First-principles data

Ta-substituted 2H-MoS₂ (P63/mmc, 3.12% of Mo replaced, N_Ta = 5.8×10²⁰ cm⁻³) (layered bulk crystal, periodic neutral dopants, pristine r2SCAN+rVV10 cell, no SOC) was studied in HSE06 on r²SCAN+rVV10 geometries (remark: not checked against measurements), where its Fermi level below the valence band edge (undoped host with as many holes in rigid bands) equals 0.343 eV and its density of states at the Fermi level (undoped host with as many holes in rigid bands) equals 2.7e+21 per eV per cm³. A complex of Al substituting for Hf and N substituting for O in ordered Hf₀.₅Zr₀.₅O₂ (space group Pc) (polar orthorhombic phase, Hf and Zr in alternate (001) planes, charge +1, spin 1/2, on the O site with 2 Hf and 1 Zr at a mean 2.11 Å, about C1 symmetry, nucleus: O with 1 N at 1.40 Å, 1 Hf at 2.15 Å and 1 Zr at 2.29 Å, 1.4 Å from the atom with the most spin) was studied in r²SCAN on HSE06 geometries (remark: in a test radical the isotropic part was over 25% off the all-electron value), where its isotropic ¹⁷O hyperfine coupling a equals -18.6 MHz and its axial ¹⁷O hyperfine coupling b (A∥ = a + 2b) equals -18.6 MHz. Within r²SCAN+rVV10, a regular Si–O bond near the SiO₂/Si₀.₅Ge₀.₅(001) interface, with the Si₀.₅Ge₀.₅ strained to Si (0.8 Å into the amorphous SiO2 from interface 1, total charge 0, reaction: Si-O + HF → Si-F + H-O) (remark: one path at one site in one model; an end point may not be fully relaxed; not checked against measurements) is found to have an energy of the initial state relative to the neutral site alone and HF in the gas of -0.35 eV, an energy of the transition state relative to the neutral site alone and HF in the gas of 1.36 eV and an energy of the final state relative to the neutral site alone and HF in the gas of 0.95 eV. Within rev-vdW-DF2, the band of the rock of CH3 bonded to Si (the highest in wavenumber of 3 such; 3 modes per cell) at the reacting site before the step O-SiMe3* + Sn(NMe2)4 → O-Sn(NMe2)3* + SiMe3(NMe2) (earlier: SiMe3(NMe2) binds at O-H and loses NMe2 as HNMe2) on hydroxylated α-cristobalite SiO₂(101) (single silanols, 4.9 OH/nm²) (computational cell 1.6 nm² in area) (remark: such values missed their lab check in r2SCAN+rVV10) is found to have a harmonic wavenumber (intensity-weighted mean) of 839 cm-1. A complex of C on a lattice site and C on a lattice site in germanium-I (overall spin moment 1 μB when the defect charge is -1, 0 μB when it is -2) was studied in HSE06 + one-dimensional multiphonon theory (remark: the spin is unsure; the pair isn't bound at some charges; from an extrapolated curve; other routes probably dominate; such values missed their lab check badly, and real capture can be far faster), where its direct multiphonon capture cross-section at 300 K (hole capture at charge -2) equals 9e-21 cm², its direct multiphonon capture cross-section at 150 K (hole capture at charge -2) equals 9.7e-23 cm², its direct multiphonon capture cross-section at 450 K (hole capture at charge -2) equals 2.1e-19 cm², its direct multiphonon capture coefficient at 300 K (hole capture at charge -2) equals 1.7e-13 cm³/s and its activation energy of the capture cross-section near 300 K (hole capture at charge -2) equals 0.20 eV. a single Os adatom on clean TiN(100) was studied in transition-state theory on rev-vdW-DF2 with r²SCAN+rVV10's prefactor (remark: the same calculation in r2SCAN+rVV10 missed its lab check on barriers), where its rate per path of hopping in the easiest direction (25 °C) equals 0.79 s⁻¹, its rate per path of hopping in the easiest direction (100 °C) equals 240 s⁻¹, its rate per path of hopping in the easiest direction (250 °C) equals 160000 s⁻¹ and its rate per path of hopping in the easiest direction (400 °C) equals 5.8e+06 s⁻¹. gaseous Hf(NMe2)3(OSiH3) (name: tris(dimethylamido)(siloxo)hafnium) was studied in binary-encounter-Bethe (BEB) theory on G0W0 levels//ωB97X-D3(BJ) (remark: not checked against measurements), where its electron-impact ionization rate coefficient (Maxwellian electrons, kT = 2 eV) equals 1.3e-15 m³/s, its electron-impact ionization rate coefficient (Maxwellian electrons, kT = 3 eV) equals 9e-15 m³/s, its electron-impact ionization rate coefficient (Maxwellian electrons, kT = 5 eV) equals 5.3e-14 m³/s and its electron-impact ionization rate coefficient (Maxwellian electrons, kT = 10 eV) equals 2.6e-13 m³/s. SiCl4 adsorbed on Si-terminated C54-TiSi2(111) precovered with 1.7 C6H6 per nm² (1.82 nm² cell) was studied in r²SCAN+rVV10//rev-vdW-DF2 (remark: the same calculation in rev-vdW-DF2 missed its lab check on clean surfaces; the clean surface's cell may differ in width), where its change in adsorption energy from the clean surface (positive if weaker) equals -0.09 eV. Within ωB97M-V/SMD//B3LYP-D4 with no outer waters, the monocation [Pt(C₃H₃O₄)(H₂O)₃]⁺ in water solution (square planar, singlet, ligand bound by 1 carboxyl O, protonated at carboxyl O; ligand, in any protonation state: malonate) is found to have a HOMO energy of -9.968 eV, a LUMO energy (may be a diffuse state) of 0.405 eV, a continuum solvation energy of -364.8 kJ/mol and a dipole moment (about the center of mass) of 13.63 D. Within r²SCAN+rVV10//rev-vdW-DF2, N₂H₄(ads) → NH₂NH(ads) + H(ads) on Ru(0001) with 2.9 nm⁻² of preadsorbed trimethylenemethane (1.02 nm² cell, tmm: trimethylenemethane) (remark: not checked against measurements) is found to have a reaction energy (each species adsorbed separately) of -0.64 eV. MoO₂I₂(a) → MoOI₂(a) + O(a) on the Mo(321) surface with a preadsorbed iodine density of 5.4 atoms/nm² (slab area 1.11 × 10⁻¹⁴ cm² per cell) was studied in r²SCAN+rVV10//rev-vdW-DF2 (remark: the same calculation in rev-vdW-DF2 missed its lab check on clean surfaces' barriers; the barrier may be far too high, as the path may not begin at the reactant's lowest pose), where its energy of the transition state relative to the gas-phase reactant equals -3.79 eV and its energy of the transition state less that on the clean surface, both relative to the gas equals 3.84 eV. Within r²SCAN+rVV10, the band of the symmetric C-H stretch of CH2 bonded to C and Ga (one mode per cell) at the reacting site after the step O-H* + GaEt3 → O-GaEt2* + C2H6 on hydroxylated m-HfO₂(1̄11) surface (OH coverage: 2.3 nm⁻² terminal, 2.3 nm⁻² bridging) (computational cell 1.3 nm² in area) (remark: not checked against measurements; the product may have lower forms) is found to have an infrared intensity (per cell, field normal to the surface) of 0.5 km/mol. Within r²SCAN+rVV10, one Ga atom on suspended monolayer 1H-MoS₂ where the two S atoms of one column are both exchanged for O (transition-state structure for through-plane migration across the sheet) is found to have a deformation energy of the sheet of 6.97 eV. Al(CH₃)₂Cl* → Al(CH₃)Cl* + CH₃* on the (110) face of CoAl, Al/Co-terminated, with 6.6 CO nm⁻² preadsorbed (slab area 0.91 × 10⁻¹⁴ cm² per cell) was studied in harmonic transition-state theory on rev-vdW-DF2 (remark: this method missed its lab check on clean surfaces' barriers; the saddle has no imaginary mode on a rigid slab; the layer rearranges into a higher form than its reference, and a lower one may exist; may be too fast, as any rise to the separated fragments isn't counted), where its log10 of the forward rate constant in s⁻¹ (200 °C) equals 8.3, its log10 of the forward rate constant in s⁻¹ (300 °C) equals 8.8, its log10 of the forward rate constant in s⁻¹ (400 °C) equals 9.2 and its log10 of the reaction probability per collision from the gas (300 °C, if the layer doesn't block it) equals -0.9. Within r2SCAN, one additional Cl atom incorporated in an amorphous W₆₄B₂₀N₁₆ matrix (multi-cell average, minimum-energy site) (remark: a most stable site has a host atom moved to another place, and a lower one may have been missed; a learned potential made the glass) is found to have a distance from Cl to the nearest host atom of 2.43 Å and a coordination number of Cl of 7.3. the gas-phase dissociation PtCl2(PMe3) → PtCl(PMe3) + Cl was studied in ωB97M-V//ωB97X-D3(BJ) (remark: not checked against measurements; includes a large, rough spin-orbit shift), where its bond dissociation energy at 0 K equals 3.34 eV.